formula & space group & system & functional & remark & result \\
\hline
clean (10$\bar{1}$0)-oriented AlN surface & - & N atom (in C2H6N; bonded to 2 C, and to Al of the surface) of the adsorbed product of the step SiMe3(NMe2) → SiMe3* + NMe2*, surface concentration Γ = 1.08 nm⁻² & r²SCAN ΔSCF on r²SCAN+rVV10 geometries & not checked against measurements; the product may have lower forms & ΔE$_B$(N 1s) relative to N bound to one Si and 2 C in gaseous (CH3)3SiN(CH3)2 -1.54 eV; initial-state contribution to the N 1s core-level shift relative to N bonded to 2 C and Si in gas-phase SiMe3(NMe2) -0.26 eV; final-state contribution to the N 1s core-level shift relative to N bonded to 2 C and Si in gas-phase SiMe3(NMe2) -1.28 eV \\
electron-impact fragmentation of NbOBr$_3$ gas into the cation NbOBr$_2$⁺ and the atomic anion Br⁻ & - & - & B2GP-PLYP-D3(BJ)//ωB97X-D3(BJ) & not checked against measurements & minimum energy thermochemically required for the reaction at 0 K 9.04 eV \\
the gas-phase dissociative electron attachment e⁻ + InMe(iPr) → In(iPr)⁻ + CH3 & - & - & PBE0-D3(BJ)//ωB97X-D3(BJ) & not checked against measurements & minimum energy thermochemically required for the reaction at 0 K 0.84 eV \\
CoSi$_2$(111) (bare, Si-Co-Si termination) & - & C atom (bonded to 3 H and Si; one of 3 alike) of intact adsorbed SiMe3(OH), surface concentration Γ = 0.91 nm⁻² & RPBE ΔSCF on r²SCAN+rVV10 geometries & its lab check passed, but had no case like this; the hole is probably overscreened in this small cell & Fermi-referenced C 1s XPS binding energy calibrated to a single measured peak 284.70 eV \\
F-terminated α-Al$_2$O$_3$(0001) (15.3 F/nm²) & - & reaction Al* + 3 F* + CH3CN(g) → Al vacancy + AlF3(CH3CN)(g) at a top Al atom (originally bonded to 3 O and 3 F), A = 1.37 nm² per surface cell & ωB97M-V//r²SCAN+rVV10 & not checked against measurements & energy change of the overall reaction per etched atom 3.27 eV \\
near-interfacial O_i defect in an a-HfO$_2$/a-InGaZn$_4$O$_7$ stack & - & d = 1.9 Å from interface 1 into a-HfO$_2$, first shell: 2 Hf / 1 O (charge +2), 4 Hf (charge -2) & TASK & one site in one model; not converged with the cell's size; the same calculation in HSE06 missed its lab check & disproportionation energy U_eff for 2 D^q → D^(q+1) + D^(q−1), q = +1 0.75 eV \\
Cl substituting for Ti at the coincidence interface of C54 TiSi2(001) with two sheets of graphene & - & one solute atom per 0.59 nm², matched at 1:4 surface cells, rotated by 0.1°, graphene strained by -2.8% and -3.4%, with a the shortest axis and c the longest & RPBE+D4 & not checked against measurements; an idealized interface, with no sites tried inside the graphene; the solute relaxes over 1 Å off that site & ΔE$_{seg}$ for the lowest-energy segregation site, bulk TiSi$_2$ substitutional reference (negative = attractive) -5.26 eV \\
gas-phase dissociative ionization e⁻ + Si(nPr)Cl → Si(nPr) + Cl⁺ + 2 e⁻ & - & - & ωB97M-V//ωB97X-D3(BJ) & not checked against measurements & minimum energy thermochemically required for the reaction at 0 K 17.62 eV \\
gaseous MnOCl2 & - & name: dichlorooxomanganese & binary-encounter-Bethe (BEB) theory on Hartree-Fock orbitals with an ωB97M-V threshold & not checked against measurements; its ionization threshold is unsure; Hartree-Fock's electronic state may differ from DFT's & Maxwellian EII rate coefficient at kT_e = 2 eV 1.2e-16 m³/s; Maxwellian EII rate coefficient at kT_e = 3 eV 1.3e-15 m³/s; Maxwellian EII rate coefficient at kT_e = 5 eV 1e-14 m³/s; Maxwellian EII rate coefficient at kT_e = 10 eV 6.1e-14 m³/s \\
HCOO-covered Ru(10$\bar{1}$1) & - & lateral cell area: 0.93 nm² & rev-vdW-DF2 & - & WF at 4.3 per nm² 4.19 eV; mean atoms-in-molecules (Bader) net charge per adsorbate at 4.3 per square nanometre -0.57 e; WF at 5.4 per nm² 4.00 eV; mean atoms-in-molecules (Bader) net charge per adsorbate at 5.4 per square nanometre -0.57 e; WF at 6.5 per nm² 3.83 eV; mean atoms-in-molecules (Bader) net charge per adsorbate at 6.5 per square nanometre -0.56 e \\
perfect crystal of C11b WSi2 & - & pulled normal to (101) at 0 K with the lateral lattice held and no shear, in its smallest cell, which allows no slip & r2SCAN & - & mean lateral stress (at the highest normal stress, tension positive) 15.5 GPa \\
amorphous 10:1:1 indium-gallium-zinc oxide & - & In atom (neighbours O at 2.06, 2.15, 2.20 and 2.23 Å; H at 1.93 Å; nearest metal Zn at 2.95 Å; 1.87 Å from the defect) at an O vacancy holding two H (charge +2; as one H on metal and a hydroxyl; the missing O was bonded to 3 In and 1 Zn; nearest metals In at 1.9 Å, In at 2.3 Å, Zn at 2.6 Å, In at 2.8 Å and In at 3.4 Å) & HSE06 on r²SCAN geometries & such values missed their lab check, which had only other elements; a learned potential made the glass & ¹¹⁵In quadrupolar coupling constant C_Q 303 MHz; asymmetry parameter η of the electric field gradient tensor 0.41 \\
clean, distorted cubic TaN(100) surface & - & C atom (bonded to 2 H, C and S) of intact adsorbed EtSH, surface concentration Γ = 0.65 nm⁻² & r²SCAN on r²SCAN+rVV10 geometries & the thin slab distorts; the surface is metastable, as it has a lower form & initial-state Bader charge of C (no core hole) -0.07 e; Q$_{Bader}$ of C (final state, incl. core-hole charge) -1.08 e; change in adsorbate Bader electron population from the ground state to the core-hole state (overestimates electron transfer) 0.74 \\
Zn-O bond-breaking reaction between HCl and Zn(OH)(H$_2$O)$_2$-OIn(OH)$_2$(H$_2$O) in water (model cluster for oxides of In, Ga, Zn or Sn, including IGZO and ITO) & - & reactants plus 3 explicit H2O, preformed etchant complex conc. 1 M, incoming group attaches to the metal first & LC-ωPBE-D3(BJ)/SMD//B3LYP-D4 & this method missed its lab check; the change with temperature is unreliable; the metal has fewer neighbors than in many solids, so may react far more easily than its film; the metal may hold too few waters; ωB97M-V's barriers on metals are below measured ones; forms with a further bridge, which can be much lower, were left out & log10 of the reaction rate per bond in 1/s from the Eyring equation at 80 °C with the preassociated etchant complex at 1 M 8.4 \\
gas-phase reaction InCl3(OH2) → InCl3 + H2O & - & - & a collision-limit estimate on CCSD(T)//PBE0-D3(BJ) & not checked against measurements & log10 of the upper limit to the high-pressure-limit rate constant (s⁻¹) at 200 °C 8.0; log10 of the upper limit to the high-pressure-limit rate constant (s⁻¹) at 300 °C 9.4; log10 of the upper limit to the high-pressure-limit rate constant (s⁻¹) at 400 °C 10.4 \\
gas-phase dissociative electron attachment e⁻ + AlEt2Cl → AlEt2 + Cl⁻ & - & - & r²SCAN-D4//ωB97X-D3(BJ) & not checked against measurements & minimum energy thermochemically required for the reaction at 0 K 1.63 eV \\
Al(CH$_2$CHCH$_2$)I* → Al(CH$_2$CHCH$_2$)* + I* on Al/Ir-terminated IrAl(110) & - & - & r²SCAN+rVV10//rev-vdW-DF2 & this method puts whole depositions too far uphill & reaction energy for separately adsorbed reactants and products -0.10 eV \\
Al(110) + 6.7 I/nm² (adsorbed on the bare surface) & - & A = 0.90 nm² per surface cell & r²SCAN+rVV10 & from a provisional projection & ICOHP(I-Al), mean for added I bonded to 1 Al -5.10 eV; ICOBI bond index of the I–Al bonds, averaged over added I with Al coordination number 1 0.83 \\
amorphous SiO$_2$ film surface with an areal OH density of 4.1/nm² & - & reaction O-H* + Hf(OiPr)4 → O-Hf(OiPr)3* + iPrOH (Hf(OiPr)4 = tetraisopropoxohafnium) at a full inhibitor layer of acetic acid (bound by AcOH + OH* → C2H3O2* + H2O; 3.4 per nm²), less one molecule per cell,, slab cell with a surface area of 1.45 nm² & ωB97M-V//r²SCAN+rVV10 & not checked against measurements; an unconfirmed saddle; one patch of a glass that a learned potential made; the slab has a lower form & apparent barrier (transition state vs. separated reactants) -1.07 eV; transition-state energy relative to the adsorbed state 0.83 eV; ΔE$_{TS}$, inhibited minus uninhibited surface, each at its best site 0.19 eV \\
TiSi & Pnma & slip by [010] on (101), between atomic planes 1.02 Å apart, axes b < c < a & RPBE on r²SCAN geometries & not checked against measurements & unstable stacking energy, atoms relaxed laterally as well as along the fault normal 1829 mJ/m² \\
the reaction BI2* → BI* + I* on Cu(111) & - & - & optB88-vdW//rev-vdW-DF2 & not checked against measurements & reaction energy for separately adsorbed reactants and products -0.62 eV \\
NiRhP & P-62m & r2SCAN structure & r²SCAN + Boltzmann transport with a constant mean free path & not checked against measurements & three-axis-averaged transverse orbital Δρ/ρ(0) at Bℓ = 100 T nm (ℓ the mean free path) 0.96 %; three-axis-averaged transverse orbital Δρ/ρ(0) at Bℓ = 1000 T nm (ℓ the mean free path) 41 %; ordinary (orbital) longitudinal magnetoresistance averaged over three axes at a field–mean-free-path product of 100 T nm 0.19 %; ordinary (orbital) longitudinal magnetoresistance averaged over three axes at a field–mean-free-path product of 1000 T nm 4.7 % \\
HfO$_2$:Ba (Pca2₁, 3.12% cation-site substitution, 1.56% of O sites vacant for charge balance) & - & (001) film, -1% biaxial strain, Hf$_{31}$BaO$_{63}$ SQS cell, single domain, axis 1 = long axis, axis 3 ∥ P (fluorite reference) & r2SCAN & not checked against measurements & out-of-plane d$_{33}$,f of a substrate-clamped film -2.48 pm/V \\
gas-phase reaction [GaH2(OtBu)]2 → 2 GaH2(OtBu) & - & - & r²SCAN-D4//PBE0-D3(BJ) & not checked against measurements & ΔH$_{diss}$(298 K) 198.9 kJ mol⁻¹ \\
MgCl$_2$(10$\bar{1}$4) & - & reaction Mg(NH2)* + Cl* + NH3(g) → Mg(NH2)2* + HCl(g) at a top Mg atom (originally bonded to 5 Cl), A = 1.56 nm² per surface cell & HSE06-D3(BJ)//r²SCAN+rVV10 & not checked against measurements & reaction energy of the ligand uptake step 1.10 eV \\
amorphous In-Ga-Zn oxide (In:Ga:Zn = 3:1:1) & - & In atom (bonded to 4 O and 1 H; to 5 O without the defect; 1.87 Å from the defect) at an O vacancy holding two H (charge 0; as two H on metals; the missing O was bonded to 3 In; nearest metals In at 2.0 Å, In at 2.2 Å, In at 2.5 Å, Zn at 2.6 Å and In at 3.6 Å) & LAK on r²SCAN geometries & such values missed their lab check, which had only other elements; a learned potential made the glass & ¹¹⁵In quadrupolar coupling constant C_Q 185 MHz \\
Ga-O bond breaking by acid hydrolysis (H$_3$O⁺, aqueous) in the Ga(OH)$_2$(H$_2$O)-OGa(OH)$_2$(H$_2$O) cluster model of Ga$_2$O$_3$ & - & 3 additional explicit water molecules, 1 M etchant, hydrolysis & r²SCAN-D4/SMD//B3LYP-D4 & this method missed its lab check; includes the metal's uptake of water; the metal may hold too few waters; forms with a further bridge, which can be much lower, were left out & free energy of the pre-reaction complex with respect to the isolated reactants at 25 °C -23.0 kJ mol⁻¹; relative Gibbs free energy of the Ga–O cleavage TS at 25 °C (separated reactants = 0) 12.1 kJ mol⁻¹; G(product complex) − G(separated reactants) at 25 °C -11.4 kJ mol⁻¹ \\
nickel monoaluminide & Pm$\bar{3}$m & V_Ni–Ar complex, Ar coordination: 8 Al + 6 Ni & r2SCAN & - & shortest argon-aluminum distance 2.65 Å; shortest argon-nickel distance 2.96 Å; off-centre distance of argon from the closest ideal nickel site (vacated) 0.00 Å \\
Sr-for-Pb substitution at the (100) 180° domain wall of tetragonal PbTiO$_3$ & - & film lattice parameters a and b pinned to SrTiO$_3$, defect charge 0, on site (0, 0, 0) of the non-polar prototype cell, one defect in every 65 Å² of wall plane & HSE06 on r²SCAN+rVV10 geometries & not checked against measurements & binding energy of the defect to the domain wall, positive for attraction 0.134 eV; absolute energy difference between the two domains 0.001 eV \\
gas-phase dissociative electron attachment e⁻ + MoO(OMe) → Mo(OMe) + O⁻ & - & - & r²SCAN-D4//ωB97X-D3(BJ) & not checked against measurements & minimum energy thermochemically required for the reaction at 0 K 5.29 eV \\
reaction Rh(C2H4)2(Cp)* + H* → Rh(C2H4)2* + CpH* on Si-terminated MnP-type RhSi(011) (axes b < a < c) & - & - & harmonic transition-state theory on rev-vdW-DF2 & this method missed its lab check on barriers; DFT didn't follow the whole path & base-10 logarithm of the per-site forward rate constant in s⁻¹ at 200 °C and unit coverages 5.3; base-10 logarithm of the per-site forward rate constant in s⁻¹ at 300 °C and unit coverages 6.8; base-10 logarithm of the per-site forward rate constant in s⁻¹ at 400 °C and unit coverages 7.9; common logarithm of the rate constant of the back reaction in s⁻¹ per site, at 300 °C and unit coverages -10.4 \\
amorphous 2:1:3 indium-gallium-zinc oxide & - & In atom (neighbours O at 2.05, 2.09, 2.16, 2.32 and 2.39 Å; nearest metal Zn at 2.77 Å; 2.05 Å from the defect) at an O vacancy (charge +1; the missing O was bonded to 3 In and 1 Zn; nearest metals Zn at 1.9 Å, In at 2.1 Å, In at 2.6 Å, In at 2.6 Å and In at 3.2 Å) & r2SCAN & not checked against measurements; a learned potential made the glass; it may ionize in a larger cell; this method's Ga and In couplings were 30 to 70% too small in two measured radicals; the isotropic part lacks core polarization; this form is never the stable one in HSE06 & isotropic ¹¹⁵In HFCC 1188 MHz; smallest-magnitude principal value of the ¹¹⁵In hyperfine tensor 1111 MHz; intermediate-magnitude principal value of the ¹¹⁵In hyperfine tensor 1119 MHz; principal ¹¹⁵In hyperfine coupling constant of greatest magnitude 1335 MHz \\